{"compound": "4H-SiC", "system": "native carbon interstitial, 4H polytype, charge 0, spin 1, about Cs symmetry, nucleus: C with 1 C at 1.36 Å and 2 Si at 1.78 Å, part of the defect, 1.36 Å from the atom with the most spin", "method": "DFT-HSE06", "¹³C hyperfine tensor eigenvalue with the smallest absolute value [MHz]": -6.16, "¹³C hyperfine tensor eigenvalue with the second-largest absolute value [MHz]": -18.5, "largest-magnitude principal value of the ¹³C hyperfine tensor [MHz]": 60.6, "core-polarization correction to the ¹³C Fermi-contact hyperfine coupling [MHz]": -35.0}
{"compound": "diamond (C)", "system": "substitutional chlorine, charge -2, spin 1/2, about Cs symmetry, nucleus: C with 4 C at 1.53 to 1.55 Å, 2.34 Å from the atom with the most spin, mean of 2 alike", "method": "DFT-HSE06", "¹³C hyperfine tensor eigenvalue with the smallest absolute value [MHz]": 34.7, "¹³C hyperfine tensor eigenvalue with the second-largest absolute value [MHz]": 34.9, "largest-magnitude principal value of the ¹³C hyperfine tensor [MHz]": 42.5, "core-polarization correction to the ¹³C Fermi-contact hyperfine coupling [MHz]": -1.59}